1. MoSe3 (P212121): r²SCAN+rVV10 E_form -0.54 eV atom⁻¹
2. MgTi2CN2 (P-3m1): r2SCAN E_form -1.34 eV atom⁻¹
3. CsAg2Fe3F12 (P1): r2SCAN E_form -2.35 eV atom⁻¹
4. Li2BON (Pmmn): r2SCAN E_form -1.57 eV atom⁻¹
5. Sr2Ga2Te5 (R-3m): r2SCAN E_form -1.01 eV atom⁻¹
6. HfSn2O6 (P4_2/mnm): r²SCAN+rVV10 E_form -2.55 eV atom⁻¹
7. GaHfSbO6 (P321): r²SCAN+rVV10 E_form -2.51 eV atom⁻¹
8. NaNbN2 (R-3m): HSE06 E_form -0.84 eV atom⁻¹